First-principles data

MEAM (force field) predicts that Fe3Ni2 (Immm) (remark: doubtful: it relaxed to a cell whose proportions differ from the given one's by over 8%) has a lowest ω_opt(Γ) (< 0 if imaginary) of 122.1 cm^-1.
PET-OMat-S (machine-learned potential) predicts that the (111) surface of LiPd3 (Pm-3m) (t_film = 6.7 Å) has a specific surface energy of 1.14 J/m^2.
r²SCAN gives N(C) (next to 3 Nb and 3 Ta) in C5NbTa2Ti2 (R3m) (6.67% N doping) a lattice parameter a of 3.128 Å, a unit-cell parameter c of 38.24 Å, a doped-site bond distance d_avg, averaged over the 6 nearest neighbours of 2.297 Å and a per-atom volume change ΔV/V_0 of -0.045 %.
GGA-PBEsol gives the (11-20) surface of aluminum oxide (R3m) (t_film = 9.1 Å) a calculated band gap E_g of 3.33 eV. Experimentally, bulk Al2O3 (phase not stated) has a band gap of 9.2 eV.
GGA-PBEsol gives In(Si) (6-fold site) in IrPtSi2 (P21/m) (1/16 substitution) an energy of substitution of 1.47 eV.
GGA-PBEsol predicts that the (001) surface of beta-Ag2Te (P21/c) (11.4 Å film) has a vacuum work function of 4.17 eV.
LDA gives a thin (001)-oriented layer of iron (thickness ~8 Å, Co replacing the outermost Fe atoms) (remark: doubtful: the cells may be in different spin or electronic states, so their differences needn't come from the stated change) an average DOS within approximately ±0.2 eV of the Fermi level of 1.702 states/eV per atom.
PET-OMat-S (machine-learned potential) predicts that As substituting for S (site 1 of 2) in Zn3S2Se (P21) (1 in 8) has an energy of substitution of 2.12 eV.
PBE+D3 gives As substituting for Se in CdHgSeTe (R3m) (1 in 7) a calculated energy gap between occupied and unoccupied states of 0.000 eV.
GGA-PBEsol gives an ultrathin sheet of ordered GaSe0.5S0.5 (remark: doubtful) an ionization energy of 5.98 eV.
WC gives a thin (11-20)-oriented layer of zirconium (thickness ~8 Å, Hf replacing the outermost Zr atoms) a vacuum work function of 2.74 eV.
MACE-MPA-0 (machine-learned potential) gives CoFeNi2 (Pmmm) a compression modulus of 202 GPa.
GGA-PBEsol gives the (001) surface of tetragonal cesium superoxide (t_film = 17.9 Å) a specific surface energy of 0.11 J/m^2.
PBE+D3 predicts that the (010) surface of KSb (P21/c) (t_film = 10.6 Å) has an electron affinity of 3.08 eV.
PBE+D3(BJ) gives an ultrathin sheet of MoReS4 (Pm) (2-layer-thick film) a cleavage energy E_cl of 0.60 J/m^2.
PET-OMat-S (machine-learned potential) gives Au3In2Sb5 (R3m) a cell volume per atom of 32.3 Å³ per atom.
PBE+D3(BJ) gives Al(Si) in chromium silicon telluride (R-3) (1/6 substitution) a lattice parameter a of 6.797 Å, a unit-cell parameter c of 19.16 Å, a doped-site bond distance d_avg, averaged over the 4 nearest neighbours of 2.549 Å and a per-atom volume change ΔV/V_0 of -1.794 %.
r²SCAN gives the (11-20) surface of As2Mn2Sr (P-3m1) (t_film = 7.9 Å) (remark: not the ground state) a calculated band gap E_g of 0.00 eV.
PBE+D3(BJ) gives an ultrathin sheet of CNH6F (R3m) (1-layer-thick film) a calculated smallest direct gap of 5.214 eV.
GGA-PBEsol predicts that cubic zirconium diphosphate (Pa-3) (remark: doubtful: it includes the strain energy of another functional's geometry) has an E_form of -2.73 eV/atom.
HSE06@PBE predicts that a sheet of MoSSe (remark: doubtful) has an ionization energy of 6.12 eV.
GGA-PBE gives Ge(Si) (site 4 of 4) in silicon dioxide (P1) (1/8 substitution) a lattice parameter a of 4.990 Å, a unit-cell parameter b of 7.209 Å, a unit-cell parameter c of 7.214 Å, a doped-site bond distance d_avg, averaged over the 4 nearest neighbours of 1.763 Å and a per-atom volume change ΔV/V_0 of 1.092 %.
revPBE predicts that the (110) surface of Mo (Im-3m) (13.4 Å film) has an average DOS within approximately ±0.2 eV of the Fermi level of 0.824 states/eV per atom.
LDA predicts that the (10-10) surface of PdNi (R-3m) (3.8 Å film) has a vacuum work function of 5.03 eV.
r²SCAN gives V(Mo)^{0} in MoN2Ti (P-6m2) (36-atom supercell, referenced to the pure elements) (remark: doubtful: it includes the strain energy of another functional's geometry) a defect formation enthalpy ΔH_f of 2.62 eV.
GGA-PBE gives ordered Sn0.25Si0.75S0.25Se1.75 (P1) an E_form of -0.42 eV/atom.
LDA predicts that the (110) surface of CoPtAl2 (P4/mmm) (8.5 Å film) has a vacuum work function of 4.97 eV.
PET-OMat-S (machine-learned potential) gives V(Ag)^{0} in AgLi2Sn (F-43m) (32-atom supercell, referenced to the pure elements) a defect formation enthalpy ΔH_f of 1.00 eV.
GGA-PBEsol predicts that ordered Cd0.5Zn0.5Se (Cm) has a cell volume per atom of 25.1 Å³ per atom.
LDA gives the (110) surface of HInO2 (Pmn21) (t_film = 13.6 Å) an ionization energy of 6.94 eV.
AM05 gives Ba substituting for Y (site 1 of 2) in Y2TaNbO8 (C2) (1 in 4) a total magnetic moment per cell of 0.936 μ_B and a largest on-site spin moment of 0.144 μ_B.
PET-OMat-S (machine-learned potential) predicts that Sn3Si8Ge (P31m) has a compression modulus of 64 GPa.